Computed values

compound  case  method  remark  lower bound for the base-10 logarithm of the ratio of uptake rates on clean, unterminated Si versus HfO2 at 600 °C  upper-bound log10 relative uptake rate on clean, unpassivated Si with respect to HfO2 at 600 °C
bare Si(100), with buckled dimers (p(2×2)) versus amorphous HfO2 with 6.7 OH per nm²  initial uptake of methylsilane with no inhibitor, precursor at 10 Pa  transition-state theory on HSE06-D3(BJ)//r2SCAN+rVV10 (no better than guessing on published processes)  r2SCAN+rVV10 missed its lab check on sticking probabilities; first steps on ideal surfaces, not a film's selectivity; one patch of a glass that a learned potential made; the limits are for a further step that takes 1 s or no time; this approach missed its lab check on selectivity; uptake on bare Si may be too low  2.7  3.8